{"formula": "InTe", "case": "sheet", "xc": "DFT (PBE)", "theoretical minimum direct band gap [eV]": 1.453}
{"formula": "Sr2BiTaO6 (strontium bismuth tantalum oxide)", "sg": "Amm2", "case": "(010) biaxial strain, ε = +2%", "xc": "DFT (PBEsol)", "volume per atom [Å3/atom]": 17}